Simulation summary

1. CsCl-type YbAg, (1 1 1) slab, top layer half a plane of Ag, then Yb: DFT (r2SCAN) work function 3.0 eV
2. ScB2C2 (Pbam, #55), (0 1 0) slab, top layer Sc, then C: DFT (r2SCAN) work function 2.6 eV
3. TmPt2Si2 (I4/mmm, #139), (0 0 1) slab, top layer Si, then 2 Pt: DFT (r2SCAN) work function 4.6 eV
4. L21 Ni2ZrAl, (1 1 1) slab, top layer Zr, then Ni: DFT (r2SCAN) work function 2.6 eV
5. Ti3Fe2Ga3 (P-62m), (11-20) surface, ending in 2 Ga over Ga: DFT (r2SCAN) work function 4.7 eV
6. TiCuGa2 (P4/mmm, #123), (0 0 1) slab, top layer 2 Ga, then TiCu: DFT (r2SCAN) work function 4.7 eV
7. W2CoB2 (Immm, #71), (0 0 1) slab, top layer W, then W: DFT (r2SCAN) work function 4.8 eV
8. GeTaS3 (Pnma, #62), (0 0 1) slab, top layer S (out of TaS2), then Ge, S, TaS (out of TaS2) and TaS2: r²SCAN+rVV10 work function 4.7 eV
9. Sc5Al (Cmmm, #65), (0 0 1) slab, top layer 3 Sc, then Sc2Al: DFT (r2SCAN) work function 3.4 eV
10. GdPdZn (P-62m, #189), (10-10) slab, top layer half a plane of Zn, then GdPdZn: DFT (r2SCAN) work function 3.7 eV
11. Ni3Pt (Pmmm), (110) surface, ending in Ni3Pt over Ni3Pt: DFT (r2SCAN) work function 5.0 eV
12. Zr3Ti2Ga3 (P63/mcm, #193), (10-10) slab, top layer ZrGa, then Zr: DFT (r2SCAN) work function 3.6 eV
13. Bi3S4 (C2/m, #12), (0 0 1) slab, top layer half a plane of S, then half a plane of Bi, half a plane of S and Bi: r²SCAN+rVV10 work function 4.2 eV
14. ZnSnSbAs (R3m, #160), (10-11) slab, top layer Sb, then Sn: r²SCAN+rVV10 work function 4.9 eV
15. Ba2IrO6 (P63mc, #186), (0001) slab, top layer Ba, then 3 O: DFT (r2SCAN) work function 4.6 eV
16. Y5ZrN6 (C2/m, #12), (1 0 -1) slab, top layer N, then Y5ZrN4: DFT (r2SCAN) work function 1.9 eV
17. Sr2Pt2In (C2/c, #15), (0 0 1) slab, top layer In, then Sr: DFT (r2SCAN) work function 3.4 eV
18. Mn4CoAl5 (P4/mmm), (001) surface, ending in Mn over Al, Mn, Al and Co: DFT (r2SCAN) work function 3.7 eV
19. Yb3AuIn3Ge2 (P-62m, #189), (11-20) slab, top layer 2 In, then AuGe2: DFT (r2SCAN) work function 4.1 eV
20. CsCl-type MnRh, (1 1 1) slab, top layer half a plane of Rh, then Mn: DFT (r2SCAN) work function 4.2 eV
21. ZrTi4N (C2/c, #15), (1 0 0) slab, top layer Ti, then Ti and N: DFT (r2SCAN) work function 3.5 eV
22. WNi4P16 (C2/c, #15), (1 0 -1) slab, top layer P, then Ni and 3 P: DFT (r2SCAN) work function 5.2 eV
23. TaCr2 (Fd-3m, #227), (1 1 1) slab, top layer 3 Cr, then Ta: DFT (r2SCAN) work function 5.1 eV
24. CrN (P63/mmc, #194), (0001) slab, top layer half a plane of N, then Cr and N: DFT (r2SCAN) work function 5.8 eV